Formula & Space group & Method & Result \\
\hline
orthorhombic cobalt chromium selenide CoCrSe$_{2}$ & Pmm2 & r2SCAN with spin–orbit coupling & anisotropy constant K 0.28 MJ/m³; MCA energy 0.072 meV per magnetic atom \\
Li2BaMnV2O8 & P-3 & r2SCAN with spin–orbit coupling & anisotropy constant K 0.037 MJ/m³; MCA energy 0.040 meV per magnetic atom \\
triclinic KMn(SO$_{4}$)$_{2}$ & P$\bar{1}$ & r2SCAN with spin–orbit coupling & anisotropy constant K 0.67 MJ/m³; MCA energy 0.68 meV per magnetic atom; anisotropy field 5.9 T; hardness parameter κ 3.22; BH_max limit 16 kJ/m³; spin magnetization 0.28 T \\
tetragonal Cr-Ni-In compound CrNi$_{6}$In & P4/mmm & r2SCAN with spin–orbit coupling & anisotropy constant K -0.21 MJ/m³; MCA energy -0.12 meV per magnetic atom; spin magnetization 0.17 T \\